{"compound": "Zn2SnO4", "space_group": "P4122", "system": "Br on O's site, on the 8d site with 3 Zn + 1 Sn neighbours at a mean 2.04 Å", "method": "DFT-r2SCAN", "QTAIM charge of the Br atom with the defect in the +1 charge state [e]": -0.52}